DFT results

## clean MgO(100), surface Mg atom (bonded to 5 O, and to F of the adsorbate; 0.2 Å above the adsorbate-free surface's top heavy atom; one of 2 alike) beside reacted NF3 (split into FN (on Mg and O) and 2 × F (on Mg)), surface coverage 0.71 nm⁻²
HSE06 ΔSCF on r2SCAN+rVV10 geometries results
remark: its lab check passed, but had no case like this; its calibration, in a metal, may not carry over; other products may be lower
Mg 2p3/2 core-level binding energy (CLBE, from the surface's pre-adsorption vacuum level, aligned to one measured peak): 53.77 eV

## α-cristobalite SiO2(101) slab with single (Q3) silanols at a coverage of 4.9 nm⁻², Mg atom (bonded to 4 N, and to O of the surface) of intact adsorbed bis(N,N'-diisopropylacetamidinato)magnesium, surface coverage 0.61 nm⁻²
PBEsol ΔSCF on r2SCAN+rVV10 geometries results
remark: its lab check passed, but had no case like this; its calibration, in a metal, may not carry over; at best metastable, as a reacted form is lower
Mg 2p3/2 core-level binding energy (CLBE, from the surface's pre-adsorption vacuum level, aligned to one measured peak): 55.51 eV